Computed values

Q: What does rVV10 give for ordered Ta₀.₅Nb₀.₅Ru [No. 123] (remark: doubtful: it includes the strain energy of another functional's geometry)?
A: The mixing energy relative to TaRu and NbRu in the P4/mmm structure is 0.674 meV per atom.